[DFT (PBEsol)] tetragonal Ca1 Cr2 O8 Sr1 in No. 119 (remark: doubtful: two programs disagree under PBEsol): lowest optical phonon at the zone centre (negative if imaginary) = 51.40 cm⁻¹
[PET-MAD-S 1.6 (machine-learned potential)] trigonal Hg3 S2 Se4 Zn3 in No. 156: formation energy = -0.54 eV per atom
[hybrid DFT (HSE06)] C12H20CoN2O12 in C2/m: net magnetic moment = 0.06 μB per atom
[DSH] monoclinic C6 Cl4 Os2 S6 in No. 12, pressure: 2 GPa: calculated band gap = 3.49 eV
[r2SCAN+rVV10] Sn2WMoTe8 in P3m1: density of states within about 0.4 eV of the Fermi level = 0.359 states/eV per atom
[GW (G₀W₀@HSE06)] rhombohedral Bi1 Fe1 Ga2 O6 in No. 146, fixed BiIn2FeO6 cell: calculated band gap = 3.30 eV
[rMS-RPBEl] Pt3Se4Te2 in Cm, at 4.5 GPa: density of states within about 0.2 eV of the Fermi level = 0.314 states/eV per atom
[DFT (PBEsol)] orthorhombic Fe2 Ni1 Pd3 Pt2 in No. 38: density of states within about 0.2 eV of the Fermi level = 1.053 states/eV per atom, spin polarisation near the Fermi level = -38.49 %, largest spin moment on one atom = 2.921 μB
[SevenNet-0 (machine-learned potential)] tetragonal Ba1 Ca2 F1 In1 O4 in No. 140: elastic constant C44 = 38.80 GPa, Poisson's ratio (Hill average) = 0.275, longitudinal speed of sound in a polycrystal = 5.218 km/s, transverse speed of sound in a polycrystal = 2.907 km/s, elastic Debye temperature = 387.9 K
[r2SCAN+rVV10] trigonal Hf1 Se6 Ta1 Ti1 in No. 156: density of states within about 0.2 eV of the Fermi level = 0.345 states/eV per atom, shear modulus (Hill average) = 26.68 GPa, Young's modulus (Hill average) = 64.87 GPa, elastic constant C11 = 128.2 GPa, elastic constant C12 = 28.31 GPa, elastic constant C13 = 10.51 GPa
[DFT (PBEsol)] SrAsP2 in P-1 (remark: doubtful): mean electronic relative permittivity = 12.80, long-wavelength refractive index (mean over directions) = 3.577
[PET-OMat-S (machine-learned potential)] cubic Al1 Co7 in No. 225: volume = 11.1 Å³ per atom
[hybrid DFT (HSE06)] monoclinic Br4 I2 Rb2 Ti1 in No. 12: formation energy = -1.56 eV per atom
[DFT (r2SCAN)] rhombohedral Be1 Cd3 S2 Te2 in No. 160: elastic Debye temperature = 211.2 K
[r2SCAN+D3(BJ)] orthorhombic C4H10N2O2 in No. 62: calculated band gap = 4.85 eV
[rev-vdW-DF2] trigonal Hf3 S5 Sn1 Te3 in No. 156: volume = 25.3 Å³ per atom